Calculated properties

DFT-r2SCAN predicts that W on Ga's site near the interface of amorphous Al2O3 on amorphous InGa3Zn2O8 (0.6 Å into the amorphous InGa3Zn2O8 from interface 1) (remark: one site in one model; shallow levels aren't counted; includes a wider rearrangement of the stack) has a charge state stable throughout the band gap of amorphous InGa3Zn2O8 of 3 e.

DFT-r2SCAN gives missing O atom near the interface of amorphous HfO2 with amorphous InGa3Zn2O8 (2.6 Å into the amorphous InGa3Zn2O8 from interface 2, at a site bonded to 1 Ga + 1 In + 1 Zn) (remark: one site in one model; shallow levels aren't counted; a lower structure may be missing) a charge state stable throughout the band gap of amorphous InGa3Zn2O8 of 2 e.